## Li4Zn4As3P in P-43m, Te substituting for As (Te(As)), 1 in every 6 substituted
r²SCAN results
calculated widest gap near the Fermi level: 0.922 eV
calculated gap between filled and empty levels: 0.000 eV